Computed values

LDA on r2SCAN+rVV10 geometries gives a free-standing (010) film of 6 cation layers cut from brookite (Pbca) TiO2 (indexed on a 9.2 × 5.4 × 5.1 Å cell, bare) (remark: not checked against measurements; these methods wrongly put other TiO2 phases below rutile) an energy relative to the bulk rutile (P42/mnm) phase of 259.4 meV per cation and an energy of the crystal that it was cut from relative to the bulk rutile (P42/mnm) phase of -31.7 meV per cation.